DFT results

Calculations on hexagonal ordered W0.5Mo0.5Se2 (space group P-6m2) ((0001)-plane biaxial strain: +1.6%, cell clamped out of plane) with rev-vdW-DF2 yield a lowest zone-center optical phonon frequency (negative if imaginary) of 22.58 cm⁻¹.
With PBE, we obtain for tetragonal NaAgS (space group I4/mmm) a calculated VBM–CBM gap of 1.83 eV.
Calculations on HgFe2S4 (space group Fd-3m) with LDA yield a calculated VBM–CBM gap of 0.00 eV.
With LAK, we obtain for a sheet of WMoTe4 an E_vac − E_VBM of 4.75 eV.
With PBE, we obtain for orthorhombic SrCaTiSnO6 (space group Pmmm) (pressurized to 2.5 GPa) (remark: doubtful) an effective mass of electrons of 1.83 m0.
Calculations on trigonal ZrMoN2 (space group P-3m1) with PBE yield an atomic volume of 11.1 Å³/atom.
Calculations on rhombohedral PrTiO3 (space group R-3c) with PBE yield a net magnetic moment μ of 0.50 μ_B/atom. In experiments on PrTiO3 (phase not stated), the saturation moment per atom is 0.1 μB (4.2 K, net moment of non-collinear magnetic structure, magnetization).
With PBE, we obtain for tetragonal Nb4TiN5 (space group I4/mmm) (-0.5% equibiaxial strain in (100)) an E_strain of 0.716 meV atom⁻¹ and a mean in-plane stress (negative in compression) of -2.442 GPa.
With PBEsol, we obtain for Li2FeNi3O8 (space group R-3m) (remark: doubtful) a lattice parameter along the a axis of 5.664 Å, a c of 13.78 Å, a D_calc of 4.863 g/cm3, an average nearest-neighbor distance ⟨d_NN⟩ of 1.893 Å, a shortest bond length from Li to its first coordination sphere of 1.926 Å and a longest Li–neighbour distance in the first coordination sphere of 1.931 Å.
Calculations on L12 PdAu3 (space group Pm-3m) with PBE yield a lowest zone-center optical phonon frequency (negative if imaginary) of 86.53 cm⁻¹.
Calculations on orthorhombic ZrSi5C4Ge2 (space group Pmm2) with PBE yield a D_calc of 4.029 g/cm3, an average nearest-neighbor distance ⟨d_NN⟩ of 2.061 Å, a lattice parameter along the a axis of 3.390 Å, a b lattice parameter of 3.400 Å, a c of 15.20 Å and a mean Zr-site bond distance (CN = 4) of 2.187 Å.
With PET-OMat-S (machine-learned potential), we obtain for WN (space group F-43m) an E − E(P63mc) of 370.0 meV atom⁻¹.